compound; symmetry; method; result
Heusler ScPd2Al; -; DFT (r2SCAN); phonon-limited resistivity at 300 K along the best direction in r2SCAN 19.68 μΩ cm
Cd2GeS4; I-42m; DFT (PBEsol); net moment 0.00 μB per atom
Ge2ON2; Pbcn; hybrid DFT (HSE06); calculated band gap 4.41 eV
SbAsF6; Fdd2; DFT (r2SCAN); "largest longitudinal piezoelectric stress coefficient 1.00 C/m²; largest longitudinal piezoelectric strain coefficient 39.1 pC/N; largest longitudinal piezoelectric voltage coefficient 412.5 mV m/N; largest piezoelectric shear coefficient 69.5 pC/N; hydrostatic piezoelectric coefficient 8.6 pC/N; largest coupling of a longitudinal thickness vibration 34.3 %"
intermetallic SrHg3; P4/mbm; r2SCAN+rVV10; "spin polarisation of the current, negative for the minority spin 0.0 %; root-mean-square Fermi velocity 7.41 10⁵ m/s; lowest plasma frequency of any direction 4.69 eV; resistivity times mean free path 14.8 10⁻¹⁶ Ω m²; resistivity times mean free path, along the best axis 12.0 10⁻¹⁶ Ω m²; resistivity times mean free path, along the worst axis 16.8 10⁻¹⁶ Ω m²"
BiSbI2; C2/m; r2SCAN+rVV10, averaged at 300 K; mean hole mass 0.56 mₑ
Th5SbTe4; I4/m; DFT (r2SCAN); "density 9.38 g/cm³; energy above competing phases 55 meV/atom; cohesive energy 5.29 eV/atom; states at Fermi level 0.84 per eV per atom"
potassium palladium telluride K6PdTe2; P-62m; r2SCAN+rVV10; static permittivity 9.4
NaLaTi2O6; R3; rev-vdW-DF2; energy of formation -3.22 eV per atom
SrSiN2; P21/c; r2SCAN+rVV10; energy of formation -1.46 eV per atom
scheelite-type NaTcO4; I41/a; hybrid DFT (HSE06); calculated band gap 4.11 eV
CeHf2O6; Pca21; DFT (r2SCAN); "density 9.12 g/cm³; energy above competing phases 54 meV/atom; cohesive energy 7.47 eV/atom"